Relaxed structures from a DFT study of N on Se's site next to N on Se's site in WSe2 (P63/mmc); 2H polytype, at the measured lattice

They can include metastable forms, forms that only their symmetry keeps from distorting, and reference structures, such as a clean host or a free molecule. Many lattices were held, and may come from another functional. Learned potentials proposed many of the starting structures, and made any amorphous part.

A supercell with the defect (2 N, 46 Se and 24 W atoms), relaxed in r2SCAN:
72
Lattice="-9.846 5.6846 0 -9.846 -5.6846 0 3.282 0 12.96" pbc="T T T"
Se -9.844 -1.893 1.549
Se -8.197 -4.736 1.554
Se -13.122 -1.891 1.552
Se -6.557 -1.897 1.551
Se -3.275 -1.902 1.554
Se -4.918 0.946 1.552
Se -1.635 0.942 1.554
Se -14.757 0.953 1.555
Se -11.483 0.957 1.55
Se -8.207 0.953 1.553
Se -9.841 3.782 1.553
Se -6.558 3.79 1.553
W -9.839 -3.788 3.218
W -6.554 -3.789 3.22
W -14.761 -0.943 3.219
W -11.48 -0.943 3.217
W -8.198 -0.949 3.213
W -4.914 -0.95 3.217
W -1.634 -0.95 3.219
W -13.12 1.896 3.226
W -9.843 1.895 3.226
W -6.557 1.895 3.218
W -3.272 1.896 3.216
W -8.198 4.738 3.216
Se -8.199 -4.738 4.886
Se -13.121 -1.895 4.885
Se -9.839 -1.894 4.885
Se -6.559 -1.894 4.887
Se -3.277 -1.893 4.892
Se -14.764 0.948 4.892
Se -11.486 0.942 4.889
Se -8.198 0.941 4.879
Se -4.912 0.946 4.881
Se -1.634 0.947 4.887
Se -9.839 3.795 4.886
Se -6.557 3.793 4.882
Se -9.853 1.898 7.856
Se -6.567 1.893 7.856
Se -9.84 -3.803 8.117
Se -6.573 -3.795 8.118
Se -14.769 -0.943 8.085
Se -11.471 -0.935 8.105
Se -8.205 -0.924 8.129
Se -4.941 -0.931 8.114
Se -1.646 -0.945 8.094
Se -13.127 1.899 8.12
Se -3.292 1.888 8.111
Se -8.21 4.725 8.087
W -11.358 1.016 9.714
W -5.062 1.025 9.727
W -8.211 1.103 9.695
W -9.854 3.658 9.694
W -6.569 3.659 9.686
W -8.205 -4.774 9.776
W -13.13 -1.88 9.751
W -9.846 -1.899 9.773
W -6.577 -1.897 9.783
W -3.297 -1.872 9.769
W -14.78 0.929 9.768
W -1.641 0.935 9.77
N -9.789 1.879 10.639
N -6.628 1.879 10.642
Se -9.84 -3.808 11.437
Se -6.561 -3.812 11.44
Se -14.814 -1.013 11.401
Se -1.59 -1.003 11.403
Se -11.457 -0.89 11.41
Se -4.964 -0.874 11.417
Se -8.212 -0.828 11.385
Se -13.063 1.888 11.391
Se -3.34 1.894 11.399
Se -8.201 4.58 11.392

A supercell with the defect (2 N, 46 Se and 24 W atoms), relaxed in HSE06:
72
Lattice="-9.846 5.6846 0 -9.846 -5.6846 0 3.282 0 12.96" pbc="T T T"
Se -8.195 -4.739 1.566
Se -13.119 -1.893 1.565
Se -9.841 -1.895 1.562
Se -6.555 -1.899 1.563
Se -3.272 -1.903 1.567
Se -4.915 0.945 1.565
Se -1.632 0.941 1.565
Se -14.754 0.95 1.568
Se -11.481 0.953 1.565
Se -8.203 0.951 1.567
Se -9.839 3.78 1.567
Se -6.556 3.787 1.566
W -9.836 -3.791 3.218
W -6.552 -3.791 3.22
W -8.195 -0.95 3.214
W -4.912 -0.951 3.217
W -1.632 -0.951 3.219
W -14.759 -0.946 3.219
W -11.478 -0.946 3.218
W -13.117 1.894 3.227
W -9.841 1.893 3.227
W -6.554 1.893 3.219
W -3.271 1.894 3.216
W -8.196 4.735 3.217
Se -8.197 -4.739 4.873
Se -13.118 -1.897 4.873
Se -9.837 -1.897 4.872
Se -6.556 -1.896 4.873
Se -3.274 -1.894 4.879
Se -14.761 0.946 4.878
Se -11.482 0.941 4.878
Se -8.195 0.939 4.869
Se -4.91 0.944 4.869
Se -1.632 0.946 4.873
Se -9.837 3.793 4.874
Se -6.555 3.791 4.87
Se -9.853 1.901 7.867
Se -6.57 1.897 7.868
Se -9.843 -3.804 8.126
Se -6.575 -3.795 8.129
Se -14.77 -0.943 8.096
Se -11.471 -0.931 8.116
Se -8.207 -0.922 8.144
Se -4.947 -0.926 8.128
Se -1.65 -0.945 8.105
Se -13.127 1.904 8.135
Se -3.296 1.89 8.126
Se -8.213 4.724 8.097
W -11.355 1.02 9.715
W -5.069 1.03 9.729
W -8.214 1.112 9.698
W -9.857 3.659 9.692
W -6.57 3.661 9.684
W -8.208 -4.772 9.774
W -13.13 -1.875 9.75
W -9.849 -1.9 9.771
W -6.578 -1.898 9.783
W -3.301 -1.865 9.771
W -14.783 0.93 9.767
W -1.642 0.936 9.768
N -9.79 1.882 10.627
N -6.631 1.881 10.63
Se -9.843 -3.808 11.425
Se -6.565 -3.813 11.427
Se -14.815 -1.01 11.388
Se -1.593 -0.998 11.391
Se -11.458 -0.889 11.397
Se -4.969 -0.872 11.407
Se -8.215 -0.836 11.368
Se -13.068 1.89 11.376
Se -3.339 1.898 11.384
Se -8.204 4.586 11.377

A supercell with the defect (2 N, 46 Se and 24 W atoms), relaxed in PBEsol:
72
Lattice="-9.846 5.6846 0 -9.846 -5.6846 0 3.282 0 12.96" pbc="T T T"
Se -13.118 -1.891 1.549
Se -9.84 -1.893 1.546
Se -6.553 -1.898 1.548
Se -4.915 0.945 1.548
Se -8.194 -4.737 1.55
Se -3.27 -1.903 1.554
Se -1.631 0.942 1.55
Se -14.754 0.951 1.554
Se -11.479 0.953 1.556
Se -8.202 0.952 1.554
Se -9.838 3.781 1.554
Se -6.555 3.787 1.551
W -9.834 -3.789 3.218
W -6.551 -3.79 3.221
W -14.757 -0.945 3.22
W -11.476 -0.946 3.22
W -8.193 -0.949 3.215
W -4.91 -0.95 3.218
W -1.63 -0.95 3.221
W -13.116 1.895 3.23
W -9.838 1.894 3.231
W -6.552 1.894 3.221
W -3.269 1.895 3.216
W -8.194 4.737 3.218
Se -8.196 -4.738 4.889
Se -13.117 -1.898 4.889
Se -9.835 -1.896 4.889
Se -6.554 -1.895 4.89
Se -3.273 -1.893 4.896
Se -14.761 0.947 4.896
Se -11.481 0.941 4.897
Se -8.193 0.94 4.889
Se -4.908 0.945 4.886
Se -1.631 0.947 4.889
Se -9.835 3.795 4.893
Se -6.553 3.791 4.888
Se -9.858 1.9 7.849
Se -6.57 1.894 7.849
Se -9.845 -3.803 8.113
Se -6.576 -3.793 8.114
Se -14.773 -0.941 8.08
Se -11.476 -0.935 8.099
Se -8.209 -0.924 8.122
Se -4.943 -0.932 8.111
Se -1.65 -0.945 8.091
Se -13.129 1.9 8.117
Se -3.299 1.886 8.108
Se -8.215 4.726 8.083
W -13.133 -1.881 9.749
W -11.361 1.014 9.713
W -5.067 1.023 9.727
W -8.214 1.1 9.691
W -9.858 3.662 9.695
W -6.573 3.664 9.685
W -8.21 -4.772 9.775
W -9.85 -1.897 9.771
W -6.581 -1.896 9.782
W -3.3 -1.873 9.771
W -14.783 0.932 9.767
W -1.647 0.937 9.77
N -9.793 1.881 10.629
N -6.632 1.882 10.632
Se -9.845 -3.805 11.44
Se -6.565 -3.81 11.443
Se -14.816 -1.008 11.402
Se -1.593 -0.997 11.406
Se -11.465 -0.892 11.412
Se -4.965 -0.877 11.42
Se -8.217 -0.83 11.385
Se -13.069 1.885 11.394
Se -3.343 1.895 11.401
Se -8.204 4.593 11.392

A supercell with the defect (2 N, 46 Se and 24 W atoms), relaxed in RPBE:
72
Lattice="-9.846 5.6846 0 -9.846 -5.6846 0 3.282 0 12.96" pbc="T T T"
Se -8.191 -4.736 1.526
Se -13.115 -1.89 1.524
Se -9.839 -1.893 1.523
Se -6.552 -1.897 1.522
Se -3.269 -1.904 1.523
Se -4.913 0.945 1.526
Se -1.629 0.942 1.526
Se -14.751 0.952 1.526
Se -11.476 0.957 1.518
Se -8.202 0.955 1.524
Se -9.837 3.782 1.526
Se -6.552 3.789 1.525
W -9.833 -3.789 3.214
W -6.548 -3.789 3.216
W -4.908 -0.951 3.213
W -14.755 -0.943 3.214
W -11.474 -0.941 3.212
W -8.192 -0.948 3.209
W -1.63 -0.95 3.214
W -13.113 1.895 3.22
W -9.838 1.895 3.221
W -6.552 1.895 3.215
W -3.266 1.896 3.212
W -8.192 4.738 3.212
Se -8.194 -4.738 4.906
Se -13.115 -1.895 4.904
Se -9.834 -1.894 4.903
Se -6.554 -1.894 4.906
Se -3.272 -1.894 4.912
Se -14.758 0.948 4.91
Se -11.48 0.944 4.909
Se -8.194 0.941 4.901
Se -4.908 0.946 4.9
Se -1.629 0.947 4.906
Se -9.834 3.796 4.904
Se -6.552 3.793 4.902
Se -9.859 1.899 7.846
Se -6.572 1.894 7.847
Se -9.845 -3.803 8.095
Se -6.578 -3.795 8.097
Se -14.774 -0.942 8.065
Se -11.478 -0.938 8.083
Se -8.211 -0.926 8.109
Se -4.946 -0.933 8.094
Se -1.652 -0.947 8.074
Se -13.133 1.898 8.099
Se -3.298 1.886 8.09
Se -8.216 4.727 8.069
W -11.369 1.011 9.72
W -5.062 1.021 9.734
W -8.216 1.097 9.705
W -9.861 3.665 9.703
W -6.574 3.667 9.693
W -8.212 -4.773 9.781
W -13.134 -1.882 9.754
W -9.852 -1.9 9.776
W -6.582 -1.898 9.787
W -3.303 -1.874 9.774
W -14.785 0.93 9.772
W -1.647 0.935 9.773
N -9.798 1.879 10.665
N -6.63 1.88 10.667
Se -14.817 -1.01 11.428
Se -1.598 -0.999 11.432
Se -11.465 -0.894 11.436
Se -4.967 -0.878 11.445
Se -8.217 -0.832 11.412
Se -13.071 1.885 11.419
Se -3.341 1.894 11.425
Se -8.206 4.589 11.421
Se -9.846 -3.806 11.465
Se -6.566 -3.811 11.468
